First-principles data

Crystal & Symmetry & System & Functional & Remark & Result & experimental value \\
\hline
hexagonal Pd$_4$GeSi & P-6m2 & at a pressure of 3 GPa & SCAN & - & density of electronic states g(E) within roughly 0.2 eV on either side of the Fermi level 0.455 states/eV per atom & - \\
Sr2CrMoO6 & Fm-3m & - & r2SCAN & - & E$_f$ -2.78 eV/atom & - \\
trigonal AgSbSe$_2$ & P3m1 & - & SevenNet-l3i5 (machine-learned potential) & - & E$_f$ -0.11 eV/atom & AgSbSe2 (Fm-3m): formation enthalpy = -91 kJ/mol (298 K, EMF) \\
InS & - & ultrathin sheet, +4.5% uniaxial strain along the shortest lattice vector & PET-OMAD-S (machine-learned potential) & - & lowest q = 0 optical phonon frequency ν$_{opt}$ (minus sign if imaginary) 35.66 cm-1 & - \\
hexagonal InCsO$_2$ & P6$_3$/mmc & at a pressure of 8 GPa & PBEsol & - & lowest q = 0 optical phonon frequency ν$_{opt}$ (minus sign if imaginary) 53.28 cm-1; ε$_∞$ (isotropic average) 4.680; zero-frequency electronic refractive index (directional average) 2.163; Δn (n$_e$ − n$_o$) -0.057 & - \\
Mg2ZnO3 & P-3m1 & +1% biaxial strain in the (11-20) plane, other dimensions held & rigid-ion Morse (force field) & - & E$_{strained}$ − E$_{unstrained}$ 2.388 meV per atom; mean in-plane stress (negative in compression) 3.984 GPa & - \\
rhombohedral Al$_2$PAs & R3m & -1.2% equibiaxial strain in (11-20) & PBE0@PBE & - & calculated minimum direct band gap 3.577 eV & - \\
tetragonal AgRbO & P4/nmm & - & PBEsol & - & calculated minimum direct band gap 0.706 eV & - \\
W3SnS3Se5 & P3m1 & - & PBE+D3(BJ) & - & E$_f$ -0.48 eV/atom & - \\
cubic SnCaO$_3$ & Pm-3m & using the CaTiO$_3$ cell parameters & PBEsol & - & electron band mass 0.28 m_e & - \\
WMoO6 & P4/mmm & - & revTPSS & doubtful & density of electronic states g(E) within roughly 0.2 eV on either side of the Fermi level 0.072 states/eV per atom & - \\
orthorhombic Hg$_3$SeTe$_2$ & Imm2 & - & PBEsol & - & average volume per atom 32.7 Å3/atom & - \\